{"formula": "wurtzite GaN", "sg": "P63mc", "case": "Mg on Ga's site next to interstitial Be, charge +1, Cs symmetry, local vibrational mode: the 4th highest of 8, in a phonon gap", "xc": "DFT (r2SCAN)", "angle of the motion from the c axis (for the defect's Be) [degrees]": 13}